Compound & Symmetry & Theory & Density [g/cm^3] & Energy relative to the most stable decomposition products [meV per atom] & Cohesive energy per atom [eV/atom] \\
\hline
NaCu3Te2 & R3m & r2SCAN+rVV10 & 6.14 & 55 & 3.36 \\
rhombohedral FLa$_3$O$_4$ & R$\bar{3}$m & r²SCAN & 6.40 & 4 & 6.86 \\